Calculated properties

1. hexagonal AlSc2N in P6_3/mmc, Al-site Zn, substituted fraction x = 1/8: DFT (r2SCAN) lattice constant a 3.207 Å, lattice constant c 14.47 Å, mean distance from the doped site to its 12 nearest neighbours 3.107 Å, change in volume per atom -0.065 %
2. (101)-oriented tetragonal Ga3PtRu2 surface in P4/mmm, film 8.6 angstroms in thickness: hybrid DFT (HSE06) density of states within about 0.2 eV of the Fermi level 0.349 states/eV per atom
3. hexagonal Sn3TiSr in P6_3/mmc, Ti-site Nb, substituted fraction x = 1/6: r2SCAN+SOC (remark: doubtful: it includes the strain energy of another functional's geometry) substitution energy 0.31 eV
4. (10-10)-oriented hexagonal Al3RhIr2Zr3 surface in P-62m, film 6.1 angstroms in thickness: DFT (r2SCAN) work function 3.59 eV
5. tetragonal AuLa2LiO2Te2 in P-4m2, O-site S (site 2 of 2), substituted fraction x = 1/8: DD-RSH-CAM+SOC theoretical widest gap near the Fermi level 2.190 eV, theoretical gap between filled and empty levels 2.190 eV
6. trigonal SrSiVBiO8 in P3: PET-OMAD-S (machine-learned potential) (remark: doubtful: the cell is unstable against strain in DFT) shear modulus (Hill average) 27.24 GPa, Young's modulus (Hill average) 68.49 GPa, Poisson's ratio (Hill average) 0.257, longitudinal speed of sound in a polycrystal 3.973 km/s, transverse speed of sound in a polycrystal 2.271 km/s, elastic Debye temperature 317.9 K
7. MgAg2SnSe4 in C2: DFT (LDA) (remark: doubtful: the gap is so narrow that the bands may be inverted) hole mass (harmonic mean over directions) 0.115 m_e
8. triclinic AuSb2S2 in P-1, Au-site Zn, substituted fraction x = 1/6: rVV10 lattice constant a 3.943 Å, lattice constant b 7.428 Å, lattice constant c 9.153 Å, mean distance from the doped site to its 6 nearest neighbours 2.774 Å, change in volume per atom 0.189 %
9. chalcopyrite AlAgS2, Al-site Pd, substituted fraction x = 1/8: DFT (LDA) (remark: doubtful: the moment doesn't fit the electron count, so bands are partly filled on this k-mesh) net spin moment of the cell 1.598 μB, largest spin moment on one atom 0.510 μB
10. orthorhombic Ni2CoFe3Ge3 in Amm2: hybrid DFT (HSE06) theoretical band gap 0.00 eV
11. InGa3 in I4/mmm, (100) surface, 8.1 Å film: PET-OMat-S (machine-learned potential) surface energy 0.42 J/m²
12. Pt6Pd4Si5 in C2, Ir substituting for Pt (site 5 of 6), 1 in 12: HSE03 density of states within about 0.4 eV of the Fermi level 0.315 states/eV per atom